Computed values

LuNiSn4 (Cmmm, #65) by r2SCAN, from the optical spectrum -> plasma energy of the free electrons 4.36 eV